Computed values

- free-standing (010) slab of polar orthorhombic (Pca21) ZrO<sub>2</sub> with 6 cation layers, polarization along c, fluorine substituted for oxygen 2:1 on both surfaces, 1 O replaced per surface per 27 Å² cell: r²SCAN+rVV10 (remark: not checked against measurements) out-of-plane distance between metal-ion layers 1 and 2, numbered from each free surface and averaged over the two 2.342 Å, out-of-plane distance between metal-ion layers 2 and 3, numbered from each free surface and averaged over the two 2.708 Å, out-of-plane distance between metal-ion layers 3 and 4, numbered from each free surface and averaged over the two 2.342 Å
- a free-standing (110) film of 6 cation layers cut from tetragonal (P42/nmc) HfO2, indexed on a 3.6 × 3.6 × 5.2 Å cell, bare, held to its symmetry: r²SCAN+rVV10 (remark: not checked against measurements; keeps its phase only while its symmetry is held) out-of-plane distance between metal-ion layers 1 and 2, numbered from each free surface and averaged over the two 2.581 Å, out-of-plane distance between metal-ion layers 2 and 3, numbered from each free surface and averaged over the two 2.550 Å, out-of-plane distance between metal-ion layers 3 and 4, numbered from each free surface and averaged over the two 2.537 Å
- free-standing (-101) slab of monoclinic (P21/c) Hf<sub>0.5</sub>Zr<sub>0.5</sub>O<sub>2</sub> with 8 cation layers, lateral cell dimensions optimized, areas counted as cut, Hf and Zr on alternating atomic planes, nothing adsorbed: r²SCAN+rVV10 (remark: not checked against measurements) out-of-plane distance between metal-ion layers 1 and 2, numbered from each free surface and averaged over the two 1.713 Å, out-of-plane distance between metal-ion layers 2 and 3, numbered from each free surface and averaged over the two 1.867 Å, out-of-plane distance between metal-ion layers 3 and 4, numbered from each free surface and averaged over the two 2.000 Å, out-of-plane distance between metal-ion layers 4 and 5, numbered from each free surface and averaged over the two 1.892 Å
- free-standing brookite TiO<sub>2</sub>(100) slab with 10 cation layers, 9.2 x 5.4 x 5.1 Å reference cell for hkl, uncovered surfaces: r²SCAN+rVV10 (remark: not checked against measurements) out-of-plane distance between metal-ion layers 1 and 2, numbered from each free surface and averaged over the two 2.284 Å, out-of-plane distance between metal-ion layers 2 and 3, numbered from each free surface and averaged over the two 2.218 Å, out-of-plane distance between metal-ion layers 3 and 4, numbered from each free surface and averaged over the two 2.353 Å, out-of-plane distance between metal-ion layers 4 and 5, numbered from each free surface and averaged over the two 2.217 Å, out-of-plane distance between metal-ion layers 5 and 6, numbered from each free surface and averaged over the two 2.361 Å